First-principles data

Within PBEsol, wurtzite GaN ((0001) film at +3% biaxial strain, single domain) (remark: not checked against measurements) is found to have an elastic stiffness constant C<sub>11</sub> of 292 GPa, an elastic stiffness constant C<sub>12</sub> of 84 GPa, an elastic stiffness constant C<sub>13</sub> of 81 GPa, an elastic stiffness constant C<sub>33</sub> of 324 GPa and an elastic stiffness constant C<sub>44</sub> of 95 GPa.
a free-standing (101) film of 5 cation layers cut from tetragonal (P42/nmc) ZrO2 (indexed on a 3.6 × 3.6 × 5.2 Å cell, with 1 HCl taken up on each face per 45 Å² cell) was studied in r²SCAN+rVV10 (remark: not checked against measurements), where its cation Bader charge averaged over cation layer 1 on both sides (layer 1 = outermost) equals 2.66 e, its cation Bader charge averaged over cation layer 2 on both sides (layer 1 = outermost) equals 2.69 e and its cation Bader charge averaged over cation layer 3 on both sides (layer 1 = outermost) equals 2.69 e.
An O atom (bonded to 3 In and 1 Zn; 2.88 Å from the defect) at interstitial H (charge +1; as a hydroxyl; nearest metals In at 2.4 Å, Zn at 2.5 Å, In at 2.6 Å, Zn at 2.9 Å and In at 3.2 Å) in amorphous In-Zn oxide (In:Zn = 5:1) was studied in HSE06 on r²SCAN geometries (remark: such values missed their lab check; a learned potential made the glass), where its ¹⁷O quadrupole coupling C_Q (eQV_zz/h) equals 1.52 MHz.
the gas-phase dissociation WO2(NEtMe)2 → WO2(NEtMe) + NEtMe was studied in PBE0-D3(BJ)//ωB97X-D3(BJ) (remark: not checked against measurements), where its BDE(0 K) equals 3.78 eV.
The etch step (*O)3SiF + HF(g) + HF(g) → (*O)2SiF2 + *OH + HF(g) (HF breaking the Si-O back bond, with a second HF as the proton's relay) on F-terminated α-cristobalite SiO<sub>2</sub>(101) (4.9 F nm⁻²) (1.63 nm² surface cell) was studied in RPBE//r²SCAN+rVV10 (remark: r2SCAN+rVV10 missed its lab check on barriers), where its energy barrier from the adsorbed reactants to the transition state equals 1.14 eV, its TS energy relative to isolated reactants equals 0.96 eV and its reverse activation energy relative to the adsorbed products equals 0.45 eV.
atomic aluminum adsorbed as a layer on Ir(100) (surface cell area 1.19 nm²) was studied in rev-vdW-DF2, where its surface work function at 0.8 adsorbates/nm² equals 5.40 eV, its mean net charge per adsorbate from Bader analysis, coverage 0.8 per nm² equals 1.50 e, its surface work function at 3.4 adsorbates/nm² equals 4.53 eV, its mean net charge per adsorbate from Bader analysis, coverage 3.4 per nm² equals 1.48 e, its surface work function at 5.0 adsorbates/nm² equals 4.09 eV and its mean net charge per adsorbate from Bader analysis, coverage 5.0 per nm² equals 1.46 e.
Within r²SCAN on r²SCAN+rVV10 geometries, a Si atom (bonded to N and 3 C) of intact adsorbed SiMe3(NMe2) on pristine rhodium (111) substrate (adsorption density 1.01 nm⁻²) is found to have a ground-state QTAIM charge of Si of 2.84 e.
an O_3≡Si• defect near the SiO<sub>2</sub>/Si(001) interface (model 2) (a-SiO<sub>2</sub> side of interface 1, d = 2.6 Å) was studied in TASK (remark: one site in one model; one charge is only metastable; the same calculation in HSE06 missed its lab check), where its E<sub>t</sub> − E<sub>v</sub> (0/-1), Si equals 1.54 eV.
An In atom (neighbours O at 2.09, 2.15, 2.20, 2.28 and 2.35 Å; H at 1.97 Å; nearest metal In at 3.36 Å; 1.97 Å from the defect) at an O vacancy holding one H (charge +1; as H on metal; the missing O was bonded to 4 In; nearest metals In at 2.1 Å, In at 2.1 Å, In at 2.4 Å, In at 2.5 Å and In at 3.6 Å) in amorphous ternary oxide containing indium and zinc in a mole ratio of 1 to 1 was studied in r2SCAN (remark: such values missed their lab check, which had only other elements; a learned potential made the glass), where its quadrupole coupling constant C_Q of ¹¹⁵In equals 199 MHz and its electric-field-gradient (EFG) asymmetry η equals 0.71.
Within r2SCAN, an O atom (bonded to 4 Ga; 3.21 Å from the defect) at interstitial H (charge -1; as a hydroxyl; nearest metals Ga at 2.0 Å, Ga at 2.5 Å, Ga at 2.5 Å, Ga at 3.1 Å and Ga at 3.7 Å) in Ga<sub>2</sub>O<sub>3</sub> in the amorphous state (remark: such values missed their lab check; a learned potential made the glass; metals trap two of the electrons, and in HSE06 such forms are almost never as stable as charge +1) is found to have a ¹⁷O quadrupole coupling C_Q (eQV_zz/h) of -3.39 MHz and an electric-field-gradient (EFG) asymmetry η of 0.49.
Within scalar-relativistic r²SCAN, an isolated pair of neutral He and B atoms (lowest electronic state found, spin-unrestricted) is found to have a ⟨S²⟩ at 0.05 Å of 3.76, a ⟨S²⟩ at 0.07 Å of 3.76, a ⟨S²⟩ at 0.1 Å of 3.76, a ⟨S²⟩ at 0.125 Å of 0.76, a ⟨S²⟩ at 0.15 Å of 0.76 and a ⟨S²⟩ at 0.2 Å of 0.76.
Within r2SCAN, the (1 1 -2 10)[1-100] symmetric tilt GB in hcp Ru is found to have a smallest distance between two Ru atoms of 2.43 Å.